First-principles data

* clean copper (111) surface, reaction C6H4N3* + H2O → benzotriazole + OH* at a full inhibitor layer of benzotriazole (bound by benzotriazole → C6H4N3* + ½ H2; 4.7 per nm²), 1.48 nm² cell: r²SCAN+rVV10 net Bader charge of the reacting O atom at the TS -1.21 e, net Bader charge of the reacting H atom at the TS 0.60 e
* gas-phase ion-pair formation e⁻ + CuCp(NCMe) → Cu(NCMe)⁺ + Cp⁻ + e⁻, NCMe: acetonitrile: r²SCAN-D4//ωB97X-D3(BJ) (remark: not checked against measurements) thermodynamic threshold energy at 0 K 7.63 eV
* gas-phase dissociative ionization e⁻ + SiHEt → SiEt + H⁺ + 2 e⁻: PBE0-D3(BJ)//ωB97X-D3(BJ) (remark: not checked against measurements) thermodynamic threshold energy at 0 K 16.72 eV
* dissociative (e,2e) reaction of gas-phase Al(SiH3)Cl2 leading to neutral Al(SiH3)Cl and the Cl⁺ ion: B2GP-PLYP-D3(BJ)//ωB97X-D3(BJ) (remark: not checked against measurements) thermodynamic threshold energy at 0 K 17.82 eV
* w-AlN, C at the N position neighboring B at the Al position, in its lowest form at each charge: HSE06 hybrid DFT (remark: not checked against measurements) (2+/0) charge transition level above the VBM 1.12 eV, dε(+2/0)/dP, referenced to the VBM -18 meV/GPa, linear pressure coefficient of E_CBM − ε(+2/0) 62 meV/GPa
* H-terminated Si(100)-(2×1), one H per dimer atom, after substituting Cl for 6.8 H per nm², removal of one surface atom as SiCl(g), 1.18 nm² cell: HSE06//r²SCAN+rVV10 (remark: not checked against measurements; an upper bound) removal energy at the easiest site found, with any ligands taken from the surface 5.99 eV
* F-for-O substitution in a monoclinic HfO2(010) stack with TiN(001) electrodes on both sides, 4.4 Å from the electrode's outer plane at interface 1, in the monoclinic HfO2, at a site bonded to 3 Hf, 9.4×10¹³ per cm²: LAK (remark: one site in one model; includes another atom's leaving its site; includes a wider rearrangement of the stack; another form of the defect shifts it differently; only its sign was checked against measurements) change in the barrier to electrons at the gate electrode (positive when the effective work function goes up) 0.12 eV
* intermediate in the gas-phase ligand metathesis Pt(CH2CHCH2)2 + AlCl3 → Pt(CH2CHCH2)Cl + Al(CH2CHCH2)Cl2, singlet, with both the old and the new bonds: PW6B95-D3(BJ)//ωB97X-D3(BJ) (remark: not checked against measurements) enthalpy at 298 K with respect to the infinitely separated reactants -102.3 kJ mol⁻¹
* MoP in P-6m2, #187, H at an interstitial site, under 1 bar of H2, if no compound forms: r2SCAN meta-GGA (remark: not checked against measurements) log₁₀ c_eq (dissolved H atoms per host atom, T = 100 °C) -10.8, log₁₀ c_eq (dissolved H atoms per host atom, T = 400 °C) -7.7, log₁₀ c_eq (dissolved H atoms per host atom, T = 800 °C) -6.2
* glassy In2O3, O atom (bonded to 4 In; 3.89 Å from the defect) at interstitial H (charge +1; as a hydroxyl; nearest metals In at 2.5 Å, In at 2.5 Å, In at 2.7 Å, In at 2.8 Å and In at 2.9 Å): r2SCAN meta-GGA (remark: such values missed their lab check; a learned potential made the glass) electric quadrupole coupling constant C_Q of the O-17 nucleus -1.57 MHz, asymmetry parameter η of the electric field gradient tensor 0.12
* cubic diamond (C), substitutional Nb: r2SCAN meta-GGA Q_Bader(Nb), q = +1 1.81 e, Q_Bader(Nb), q = 0 1.60 e, Q_Bader(Nb), q = -1 1.31 e
* N dangling bond bonded to two Ga and one Al, close to the interface of SiO2 on polar Al0.25Ga0.75N faces, 0.8 Å into the Al0.25Ga0.75N from interface 2, the N face, (000-1), of Al0.25Ga0.75N against SiO2, total charge 0, reaction: N• + H2 → N-H + H: r2SCAN meta-GGA (remark: one path at one site in one model; not checked against measurements) transition-state energy relative to the isolated neutral dangling bond and gas-phase H2 0.56 eV, energy of the final state with respect to the neutral dangling bond plus free H2 -0.12 eV, ΔE(∞), reactants and products each at infinite separation -0.23 eV
* tetragonal BaTiO3 in P4mm, #99, Ni at an interstitial site: DD-RSH-CAM (remark: the perfect host is probably unstable at 0 K; a lower state may be missing; this method missed its lab check on levels) ZPL position for electron capture by a center of charge +3 3.16 eV, d_FC (electron capture, initial charge state +3) 0.92 eV, average phonon energy ⟨ħω⟩ for electron trapping at a defect of charge +3 75 meV, lower limit of the Huang-Rhys parameter for electron capture at q = +3 12.4, classical barrier height E_b for radiationless electron capture at defect charge +3 1.36 eV, emission peak energy for radiative electron capture in charge state +3 2.24 eV
* (0001) surface of β-Si3N4 with NH2 and NH coverages of 6.0 and 6.0 nm⁻², C atom (in C9H17N2Zr; bonded to 3 H and N; one of 4 alike) of the adsorbed product of the step N-H* + ZrCp(NMe2)3 → N-Zr(C5H5)(NMe2)2* + HNMe2, coverage 0.67 per nm²: r²SCAN+rVV10 (remark: the product may have lower forms) shortest C-H bond distance 1.09 Å, C-H bond length (max) 1.10 Å, bond length d(C-N) 1.45 Å, perpendicular height above the outermost heavy atom of the adsorbate-free substrate 2.7 Å
* amorphous multicomponent oxide with In, Ga and Zn cations in a mole ratio of 4:1:1, In atom (bonded to 6 O at 2.09 to 2.32 Å), defect-free, quenched sample 2: HSE06 on r²SCAN geometries (remark: such values missed their lab check, which had only other elements; a learned potential made the glass; the sign means little, as η is near 1) ¹¹⁵In quadrupolar coupling constant C_Q 274 MHz
* CH3C(CH2)C(CH3)CHO adsorbed on Ru(10-15): optB88-vdW//rev-vdW-DF2 (remark: the same calculation in rev-vdW-DF2 missed its lab check) formation energy relative to CH4(g), H2O(g) and H2(g) 2.94 eV